Formula; System; Method; Remark; Coating-induced spin moment change of the ferromagnetic slab [μB per molecule]
bare Co(0001); ordered monolayer of the carboxylic acid C12H22O2 (R-COOH → RCOO* + ½ H2, R = undec-10-enyl), 3.81 molecules per nm², 1 per cell; rev-vdW-DF2; "not checked against measurements; uncertain by about 0.2 μB"; -0.1
bare Ni(111) surface; ordered monolayer of the phosphonic acid C12H11O3P (R-PO(OH)2 → RPO3H* + ½ H2, R = biphenyl-4-yl), 3.21 molecules per nm², 1 per cell; optB88-vdW on rev-vdW-DF2 geometries; "not checked against measurements; uncertain by about 0.2 μB"; 0.2